- CoFeB2 (space group Amm2), +1% uniaxial deformation along [100]: PBE volume per atom 7.9 Å³/atom